Q: What does DFT (r2SCAN) give for Mg2Pd3Pt3 [Pmmm]?
A: The cell volume per atom is 15.2 Å³ per atom.

Task: estimate the DFT (r2SCAN) result for Sn4GaMg4 [I4/mmm, tetragonal].
Answer: cell volume per atom 23.1 Å³ per atom

Task: estimate the DFT (r2SCAN) result for MoAl2 [Cmcm].
Answer: cell volume per atom 15.0 Å³ per atom

Task: estimate the DFT (r2SCAN) result for Al11Ni4 [P-1, triclinic].
Answer: cell volume per atom 13.8 Å³ per atom

Q: What does r2SCAN+rVV10 give for C10H14BrN3O2 [Cc]?
A: The cell volume per atom is 9.6 Å³ per atom.

Task: estimate the DFT (r2SCAN) result for Pd2GeSb [Pmc21, orthorhombic].
Answer: cell volume per atom 18.5 Å³ per atom

Q: What does DFT (r2SCAN) give for FeTaSi [P21/m, monoclinic]?
A: The cell volume per atom is 13.6 Å³ per atom.

Q: What does r2SCAN+rVV10 give for AgInHfTe3 [P21/m]?
A: The cell volume per atom is 29.0 Å³ per atom.

Task: estimate the DFT (r2SCAN) result for YBiO3 [C2/m].
Answer: cell volume per atom 16.2 Å³ per atom

Q: What does DFT (r2SCAN) give for Au5MgSr12 [Immm, orthorhombic]?
A: The cell volume per atom is 37.8 Å³ per atom.

Q: What does DFT (r2SCAN) give for Ag3ZrMg2 [P4/mmm, tetragonal]?
A: The cell volume per atom is 18.7 Å³ per atom.

Q: What does DFT (r2SCAN) give for Ti8C4O3N [R-3m, rhombohedral]?
A: The cell volume per atom is 9.9 Å³ per atom.

Task: estimate the DFT (r2SCAN) result for BiCa2SbO6 [P21/m, monoclinic].
Answer: cell volume per atom 13.7 Å³ per atom

Task: estimate the r2SCAN+U result for Rb6CuSi2O8 [P-1].
Answer: cell volume per atom 19.0 Å³ per atom

Q: What does DFT (r2SCAN) give for HfScP2 [I41/amd, tetragonal]?
A: The cell volume per atom is 18.2 Å³ per atom.

Q: What does DFT (r2SCAN) give for NbSc2B6 [P6/mmm, hexagonal]?
A: The cell volume per atom is 9.6 Å³ per atom.

Q: What does DFT (r2SCAN) give for OsLaRb2O6 [Fm-3m, cubic]?
A: The cell volume per atom is 15.7 Å³ per atom.

Q: What does DFT (r2SCAN) give for Hf6MnAu2 [Pmc21]?
A: The cell volume per atom is 19.8 Å³ per atom.

Task: estimate the r2SCAN+rVV10 result for NiRh3Se8 [C2/m].
Answer: cell volume per atom 19.1 Å³ per atom

Q: What does DFT (r2SCAN) give for ScRh8 [I4/mmm]?
A: The cell volume per atom is 14.3 Å³ per atom.

Task: estimate the r2SCAN+rVV10 result for La6P5Se [C2/m, monoclinic].
Answer: cell volume per atom 27.7 Å³ per atom

Q: What does DFT (r2SCAN) give for HgRbCsF6 [P3m1, trigonal]?
A: The cell volume per atom is 18.4 Å³ per atom.

Task: estimate the DFT (r2SCAN) result for RhCr2Te4 [Fdd2, orthorhombic].
Answer: cell volume per atom 24.1 Å³ per atom

Q: What does DFT (r2SCAN) give for ZnSc6S4 [Cmcm]?
A: The cell volume per atom is 18.8 Å³ per atom.

Q: What does DFT (r2SCAN) give for Y8P3S4 [C2/m, monoclinic]?
A: The cell volume per atom is 23.0 Å³ per atom.

Q: What does DFT (r2SCAN) give for HfAgTlSeS2 [P21/m, monoclinic]?
A: The cell volume per atom is 24.1 Å³ per atom.

Q: What does DFT (r2SCAN) give for Zn2Ni6Fe [P-62m, hexagonal]?
A: The cell volume per atom is 11.2 Å³ per atom.

Task: estimate the DFT (r2SCAN) result for TaW3Mo4 [Immm].
Answer: cell volume per atom 16.0 Å³ per atom

Task: estimate the r2SCAN+rVV10 result for CrCs2S4 [Pnma, orthorhombic].
Answer: cell volume per atom 30.8 Å³ per atom

Task: estimate the r2SCAN+rVV10 result for SmCsGeS4 [P212121, orthorhombic].
Answer: cell volume per atom 27.7 Å³ per atom

Task: estimate the r2SCAN+rVV10 result for VTe3 [P21/c, monoclinic].
Answer: cell volume per atom 28.6 Å³ per atom

Task: estimate the r2SCAN+rVV10 result for Rb2CuHgCl5 [Cmc21].
Answer: cell volume per atom 27.2 Å³ per atom